Calculations on orthorhombic Ti3MoSi8 [C222] (-1% equibiaxial strain in (001)) with DFT (PBEsol) yield a cell volume per atom of 13.4 Å3/atom.
Calculations on hexagonal InVP2I2 [P-6m2] (+1% equibiaxial strain in (0001)) with PBE+D3(BJ) yield an a of 3.802 Å, a cell length c of 12.27 Å, a crystallographic density Dx of 5.207 g cm⁻³, an average nearest-neighbor distance ⟨dNN⟩ of 2.675 Å, a shortest V–neighbor distance in the first coordination shell of 2.453 Å and a longest V–neighbour distance in the first coordination sphere of 2.453 Å.